sublimation Ga2(C2H7N2)2(Me)4(s) → Ga2(C2H7N2)2(Me)4(g) (C2H7N2 has SMILES CN(C)[NH-]), molecular crystal in the P-1 structure, primitive cell of 1 formula unit; r2SCAN-D4//rev-vdW-DF2 (remark: the same calculation in rev-vdW-DF2 missed its lab check on differences between like compounds); sublimation energy excluding zero-point and thermal contributions 98.4 kJ/mol; solid-to-gas enthalpy change at 298 K 92.9 kJ/mol; static sublimation energy (D4 dispersion term only) 61.0 kJ/mol
Ti(CH3CH(CH2)CH3)F3 on the Al termination of Al3Ti(110); rev-vdW-DF2 (remark: this method missed its lab check); ΔE_form (ref. Ti(s), CH4(g), HF(g), H2(g)) -4.00 eV